Computed values

crystal  case  theory  remark  yttrium segregation energy with respect to the slab center (negative values favor segregation) [eV per Y]
a free-standing (001) film of 6 cation layers cut from antipolar orthorhombic (Pbca) HfO2  indexed on a 10.0 × 5.2 × 5.0 Å cell, bare, doped with 2 Y for Hf and 1 O vacancy per 52 Å² cell, dopants in the outermost cation layer  r²SCAN on r²SCAN+rVV10 geometries  the same calculation in r2SCAN+rVV10 missed its lab check; includes a rearrangement of a face with the dopants in the middle  -0.641